Relaxed structures from a DFT study of a free-standing 0.45 nm diameter [100] nanowire of TiSi2 (Cmcm); 4 atoms per repeat

They can include metastable forms, forms that only their symmetry keeps from distorting, and reference structures, such as a clean host or a free molecule. Many lattices were held, and may come from another functional.

A wire (3 Si and 1 Ti atoms), relaxed in PBEsol:
4
Lattice="3.5282 0 0 0 14.7 0 0 -7.35 12.7306" pbc="T F F"
Ti 0 3.675 4.854
Si 1.764 3.675 6.477
Si 0 2.257 7.065
Si 0 5.093 7.065

A wire (3 Si and 1 Ti atoms), relaxed in r2SCAN:
4
Lattice="3.5282 0 0 0 14.7 0 0 -7.35 12.7306" pbc="T F F"
Ti 0 3.676 4.82
Si 1.765 3.674 6.458
Si 0 2.288 7.091
Si 0 5.061 7.092

A wire (3 Si and 1 Ti atoms, net moment 2 μB), relaxed in r2SCAN:
4
Lattice="3.5282 0 0 0 14.7 0 0 -7.35 12.7306" pbc="T F F"
Ti 0 4.114 4.676
Si 1.764 3.168 6.138
Si 0 4.858 7.051
Si 0 2.56 7.596
